First-principles data

crystal, system, theory, remark, result
isolated slab with 4 metal-atom layers built from bulk P21/c ZrO₂ in the (010) orientation, clean surface, PBEsol on r2SCAN+rVV10 geometries, "not checked against measurements; the film left that phase as it relaxed, and what it became depends on the search", slab energy in excess of the bulk crystal divided by the total area of both surfaces 1.147 J m⁻²; total energy relative to the bulk m-phase (P21/c) 479.8 meV per cation; magnitude of the vacuum-level offset between the two faces 0.00 eV
"free-standing Hf₀.₅Zr₀.₅O₂ slab (parent phase: polar orthorhombic Pca21, orientation: (001), cation layers: 6)", "polar c axis, alternating Hf/Zr layers, bare surfaces named for the polarization before relaxation", one-shot HSE06 on r2SCAN+rVV10 orbitals and geometries, "not checked against measurements; the film left that phase as it relaxed, and what it became depends on the search", slab energy in excess of the bulk crystal divided by the total area of both surfaces 1.419 J m⁻²; total energy relative to the bulk m-phase (P21/c) 457.1 meV per cation